DFT results

With DFT (r2SCAN), we obtain for the (010) facet of As4 Hf1 Mo1 in Cm, #8 (8.4 Å film) (remark: doubtful: it includes the strain energy of another functional's geometry) a surface energy of 1.5 J/m².